{"formula": "CdRbK3As2", "sg": "R3m", "xc": "HSE", "calculated smallest direct gap [eV]": 1.324}
{"formula": "In4PbP4Se", "sg": "R3m", "case": "lattice fixed to that of CdIn4P4Se", "xc": "HSE", "calculated smallest direct gap [eV]": 1.223}